| Compound | Space group | Case | Theory | Average DOS within approximately ±0.4 eV of the Fermi level [states/eV per atom] |
|---|---|---|---|---|
| Ta3Nb2TiC6 | P1 | neutral Ta vacancy (site 3 of 3), 24-atom cell | r²SCAN+D3(BJ)-ATM | 0.262 |